[phonons alone in r2SCAN, at 300 K] Y3ZrN4 (C2/m): mean free path of conduction electrons at 300 K with the r2SCAN meta-GGA = 12.1 nm
[Boltzmann equation in r2SCAN] LaAsP4 (P21/m): Wigner coherence term as a fraction of the total lattice thermal conductivity at 300 K (r2SCAN, Boltzmann transport) = 2.14 %, κL,max/κL,min (r2SCAN, 300 K) = 2.47, lowest directional κL at 300 K (r2SCAN) = 2.23 W/(m·K), mean relative phonon linewidth at 300 K (r2SCAN) = 1.2 %, r2SCAN BTE lattice thermal conductivity at 300 K, averaged over x, y and z = 4.19 W/(m·K)